cubic MnMoAs (F-43m, no. 216)
functional: PBEsol+DMFT
maximum long-time d-shell magnetic moment in the paramagnetic phase: 0.099 μ_B
largest instantaneous d-shell moment m_inst: 1.881 μ_B
quasiparticle mass enhancement: 1.257

monoclinic TiMn2S4 (010) surface (C2/m, no. 12), 6.6 Å film
functional: PBEsol+DMFT
maximum long-time d-shell magnetic moment in the paramagnetic phase: 3.807 μ_B
largest instantaneous d-shell moment m_inst: 3.942 μ_B

orthorhombic AgNCO (Cmcm, no. 63), Cr_Ag defect, 12.5% Cr
functional: PBEsol+DMFT
maximum long-time d-shell magnetic moment in the paramagnetic phase: 4.634 μ_B
largest instantaneous d-shell moment m_inst: 4.675 μ_B

In2CuMnS4 (I-42m)
functional: PBEsol+DMFT
maximum long-time d-shell magnetic moment in the paramagnetic phase: 3.957 μ_B
largest instantaneous d-shell moment m_inst: 4.027 μ_B